Relaxed structures from a DFT study of these cases:
- the reaction Zr(CH3COO)2* + F* + CH3COOH(g) → Zr(CH3COO)3* + HF(g) at the added Zr atom (originally bonded to 6 F) on β-ZrF4(100) with one added ZrF4 unit
- the reaction Zr(CH3COO)3* + F* → ZrF(CH3COO)3(g) at the added Zr atom (originally bonded to 6 F) on β-ZrF4(100) with one added ZrF4 unit
- the reaction Zr* + 4 F* → ZrF4(g) at the added Zr atom (originally bonded to 6 F) on β-ZrF4(100) with one added ZrF4 unit
- the reaction Zr* + 4 F* + 3 CH3COOH(g) → ZrF(CH3COO)3(g) + 3 HF(g) at the added Zr atom (originally bonded to 6 F) on β-ZrF4(100) with one added ZrF4 unit
- the etch reaction ZrF4(s) + 3 CH3COOH(g) → ZrF(CH3COO)3(g) + 3 HF(g) of bulk ZrF4 (C2/c)
- the added Zr atom (originally bonded to 6 F) carrying 2 CH3COO (the surface has 2 F fewer) on β-ZrF4(100) with one added ZrF4 unit
- the added Zr atom (originally bonded to 6 F) carrying 3 CH3COO (the surface has 3 F fewer) on β-ZrF4(100) with one added ZrF4 unit

They can include metastable forms and reference structures, such as a clean host or a free molecule. Learned potentials proposed many of the starting structures, and made any amorphous part.

A molecule (6 C, 1 F, 9 H, 6 O and 1 Zr atoms), relaxed in r2SCAN+rVV10:
23
pbc="F F F"
Zr 0.465 -0.855 -0.373
F 1.315 -2.418 -1.056
O -1.666 -0.472 0.235
C -1.609 -1.454 1.03
C -2.739 -1.801 1.933
O -0.528 -2.141 1.058
H -2.515 -1.389 2.92
H -3.666 -1.365 1.573
H -2.82 -2.881 2.036
O 2.446 -0.087 0.048
C 2.067 0.489 1.128
C 3.02 1.329 1.902
O 0.865 0.335 1.49
H 2.668 1.471 2.92
H 3.081 2.303 1.41
H 4.013 0.886 1.882
O -0.402 -0.583 -2.337
C -0.309 0.694 -2.276
C -0.861 1.537 -3.371
O 0.239 1.199 -1.255
H -0.431 2.534 -3.342
H -0.693 1.059 -4.334
H -1.94 1.612 -3.222
